compound	space group	case	method	remark	electron affinity [eV]
Sr4SSe3	R-3m	(10-10) surface, 6.3 Å film	RPBE	-	2.44
1T-HfSe2	-	atomically thin sheet, 3 layers	PBE+D3(BJ)	-	5.07
tetragonal Hf4CP4(100)	I4/mmm, #139	4.5 Å film	DFT (PBE)	-	3.88
LaOBiS2	-	sheet	DFT (r2SCAN)	-	4.26
orthorhombic In2GaAl2Sb5(100)	Imm2, #44	9.1 Å film	DFT (PBE)	-	3.86
orthorhombic In2NAs(100)	Pmn2_1, #31	3.9 Å film	DFT (PBE)	-	3.64
2H-VS2	-	atomically thin sheet, 1 layer	vdW-DF	-	5.81
zinc-blende HgSe(110)	-	6.6 Å film	HSE06+D3(BJ)	-	4.48
Cs2NaBr3	P-3m1	(11-20) surface, 7.1 Å film	DFT (PBEsol)	-	1.67
C	-	substitutional Si in a sheet, 1 in 32	hybrid DFT (HSE06)	doubtful	4.13
hexagonal diamond Si(0001)	P6_3/mmc, #194	19.1 Å film, hydrogen-capped	hybrid DFT (HSE06)	-	3.65
orthorhombic GeSiO4(100)	Cmmm, #65	6.1 Å film	DFT (PBE)	-	5.06
trigonal Al2GaAs3(11-20)	P3m1, #156	8.0 Å film	PBE0@PBE	-	3.63
HfZrSn2S8	Pm	sheet, 1 layer	HSE06@PBE	-	4.92
monoclinic Cd3HgZnTe5(010)	Cm, #8	9.1 Å film	DFT (PBEsol)	-	3.90
hexagonal GeO2(0001)	-	9.6 Å film	DFT (r2SCAN)	-	4.63